Simulation summary

Q: What does DFT-r2SCAN give for Cu₃Ni (I4/mmm)?
A: The mean Ni Bader volume is 11.3 Å³ and the mean Cu Bader volume is 11.1 Å³.